First-principles data

When MgVO₃ (Cmcm, no. 63) is calculated with Boltzmann equation in r2SCAN+U (remark: without scattering by spins), the ratio of the best direction's lattice thermal conductivity to the worst's at 300 K by the Boltzmann equation in r2SCAN+U is 1.31, the lattice thermal conductivity in its worst direction at 300 K by the Boltzmann equation in r2SCAN+U is 10.37 W/(m K), the mean lattice thermal conductivity at 300 K by the Boltzmann equation in r2SCAN+U is 12.31 W/(m K) and the mean lattice thermal conductivity in r2SCAN+U at 300 K in grains of 50 nm is 6.3 W/(m K).

We ran r2SCAN on LaRhSbO₆ (P312, no. 149) (remark: the magnetic order is undecided) and found that its net moment is 0.11 μB/atom.

We ran Boltzmann equation in r2SCAN, with Sc's mass set to 178.5 on ordered Sc₁.₅Al₀.₅N (P6₃/mmc, no. 194) (temperature: 300, mass of: Sc, mass: 178.5) and found that its mean width of the phonons, as a share of their frequency, at 300 K by the Boltzmann equation in r2SCAN, with one element's mass changed is 3.10 %, its share of the lattice thermal conductivity that is tunnelling between modes at 300 K by the Boltzmann equation in r2SCAN, with one element's mass changed is 2.00 %, its share of the heat-carrying phonons' scattering that is by four-phonon collisions at 300 K by the Boltzmann equation in r2SCAN, with one element's mass changed is 13.0 % and its free path beyond which half of the heat is carried at 300 K by the Boltzmann equation in r2SCAN, with one element's mass changed is 36.5 nm.

When the (201̄) face of LiInGe₂Se₆ (Cc, no. 9) is calculated with r2SCAN, the surface energy is 0.25 J/m2.

We ran r2SCAN on the (101̄1) face of BaZnGa (P6̄m2, no. 187) and found that its surface energy is 0.59 J/m2.

We ran r2SCAN on Y₄RuIn₃ (Im3̄m, no. 229) and found that its shear modulus is 37 GPa and its Young's modulus is 96 GPa.

We ran r2SCAN on NaAuIn2 (Cmcm) and found that its computed band gap is 0.00 eV.

When CuMnGaS₃ (Cm, no. 8) is calculated with r2SCAN, the volume is 19.5 Å³/atom.

When MgRh₂ (P6₃/mmc, no. 194) is calculated with r2SCAN+rVV10, the energy of formation is -0.28 eV/atom.

When In₂SiO₅ (Pnnm, no. 58) is calculated with HSE06, the computed least direct gap is 4.03 eV, the density is 4.90 g/cm³ and the energy above competing phases is 52 meV/atom.

We ran HSE06, without spin-orbit coupling on Cu₂MgO₄ (I4₁/amd, no. 141) and found that its computed band gap in the photodiode is 2.42 eV.

When lanarkite-type Pb₂O(SeO₄) is calculated with AMSET (on r2SCAN's bands), the mobility of electrons in the photodiode is 10.0 cm²/(V s) and the mobility of holes in the photodiode is 1.5 cm²/(V s).

When the (0001) surface of AlB (R-3m) is calculated with r2SCAN, the surface energy is 1.05 J/m2.

We ran r2SCAN on Sr₆HfO₈ (Fm3̄m, no. 225) and found that its density is 5.31 g/cm³, its energy above competing phases is 24 meV/atom and its cohesive energy is 5.83 eV/atom.

When CoPd₂ (Immm, no. 71) is calculated with r2SCAN, the density is 10.83 g/cm³, the energy above competing phases is 31 meV/atom, the cohesive energy is 4.29 eV/atom and the states at Fermi level is 0.60 per eV per atom.

We ran HSEsol on ordered Mg₀.₂₅Hg₀.₂₅Cd₀.₅Se (I4̄2m, no. 121) and found that its electronic permittivity is 6.20, its lowest optical vibration at Γ is 38 cm⁻¹ and its highest vibration at Γ, with the longitudinal shift is 300 cm⁻¹.

When orthorhombic Cr₂Mo₃O₁₂ is calculated with HSE06, on the structure from r2SCAN+U, of the electrons alone, at long wavelengths, the birefringence is 0.042 and the refractive index is 1.894.

We ran r2SCAN with the coupling to phonons on SrGaGe (P63/mmc) and found that its Sommerfeld coefficient γ in r2SCAN, with any correction for spin-orbit coupling is 4.16 mJ/(mol K²).

We ran r2SCAN on the (100) face of SrMgGe (Pnma, no. 62) and found that its surface energy is 0.80 J/m2.

We ran isotropic Eliashberg theory in r2SCAN on Ti8ON3 (P2/m) (spin-orbit: if heavy) and found that its superconducting temperature by isotropic Eliashberg theory is 0.0 K.

We ran HSE06 on La₃GaTe₂ (C2/m, no. 12) and found that its density is 6.17 g/cm³ and its energy above competing phases is 29 meV/atom.

When Li₅VSi₂O₈ (P2₁, no. 4) (temperature: 300) is calculated with r2SCAN+U (remark: without scattering by spins), the lattice thermal conductivity in its best direction at 300 K by the Boltzmann equation in r2SCAN+U is 5.78 W/(m K), the mean lattice thermal conductivity with one isotope of each element at 300 K by the Boltzmann equation in r2SCAN+U is 5.28 W/(m K), the lattice thermal conductivity along a at 300 K by the Boltzmann equation in r2SCAN+U is 5.23 W/(m K), the lattice thermal conductivity along b at 300 K by the Boltzmann equation in r2SCAN+U is 5.78 W/(m K) and the lattice thermal conductivity along c at 300 K by the Boltzmann equation in r2SCAN+U is 4.92 W/(m K).

When Y₄AuTe₃ (Cmmm, no. 65) is calculated with Boltzmann equation in r2SCAN+rVV10 (remark: without scattering by electrons; metallic, and in good metals electrons carry most of the heat; the lattice part leaves out scattering by electrons, so may be too high), the ratio of the best direction's lattice thermal conductivity to the worst's at 300 K by the Boltzmann equation in r2SCAN is 1.35, the lattice thermal conductivity in its worst direction at 300 K by the Boltzmann equation in r2SCAN is 7.37 W/(m K) and the mean lattice thermal conductivity in r2SCAN with dispersion forces at 300 K is 8.9 W/(m K).

We ran r2SCAN on Sc12MgNi6 (Im-3) and found that its volume is 19.6 Å³/atom.